DFT results

At the PBEsol level, Cd2Hg3S2Te3 in No. 44 (at 6 GPa) shows an electronic density of states near the Fermi level (within about 0.2 eV) of 0.357 states/eV per atom.
At the r2SCAN level, UIrGa5 in No. 123 shows an electronic density of states near the Fermi level (within about 0.2 eV) of 0.419 states/eV per atom.
According to HSE06, VIr3 in Pm-3m has an electronic density of states near the Fermi level (within about 0.2 eV) of 0.331 states/eV per atom and an average electron speed at the Fermi level of 6.841 10⁵ m/s.
At the PBEsol level, TaNi7 in No. 225 shows an electronic density of states near the Fermi level (within about 0.2 eV) of 1.238 states/eV per atom, a spin polarisation near the Fermi level of -30.61 % and a maximum site-projected spin moment of 0.436 μB.
At the r2SCAN level, Sn3Te4 in C2/m (remark: doubtful) shows an electronic density of states near the Fermi level (within about 0.2 eV) of 0.481 states/eV per atom.
According to r2SCAN, Y3GeC in Pm-3m has an electronic density of states near the Fermi level (within about 0.2 eV) of 0.425 states/eV per atom.
According to WC, AuLi4 in No. 87 has an electronic density of states near the Fermi level (within about 0.2 eV) of 0.364 states/eV per atom.
According to r2SCAN, Ni3C in P6322 (+0.75% biaxial strain in the (10-10) plane) has an electronic density of states near the Fermi level (within about 0.2 eV) of 0.618 states/eV per atom, an elastic strain energy of 1.002 meV atom⁻¹ and an average in-plane stress (tensile positive) of 2.132 GPa.
At the r²SCAN+D3(BJ) level, NbZnI4 in C2/m (on the lattice of NbCdI4) shows an electronic density of states near the Fermi level (within about 0.2 eV) of 0.768 states/eV per atom.
At the r2SCAN level, Mg3TaAu4 in No. 123 shows an electronic density of states near the Fermi level (within about 0.2 eV) of 0.367 states/eV per atom, an arithmetic mean of the Voigt and Reuss shear moduli of 46.34 GPa, a Young's modulus (Voigt–Reuss–Hill average) of 122.3 GPa, an elastic modulus C11 of 158.3 GPa, an elastic modulus C12 of 89.57 GPa and an elastic modulus C13 of 97.26 GPa.
According to r²SCAN+SOC, AgCu3Ga3 in No. 107 has an electronic density of states near the Fermi level (within about 0.2 eV) of 0.267 states/eV per atom.
According to LDA, TiTaFeCo in F-43m (-1% biaxial strain in the (001) plane) has an electronic density of states near the Fermi level (within about 0.2 eV) of 1.190 states/eV per atom, an average electron speed at the Fermi level of 2.819 10⁵ m/s, a spin polarisation near the Fermi level of 3.98 % and a maximum site-projected spin moment of 0.630 μB.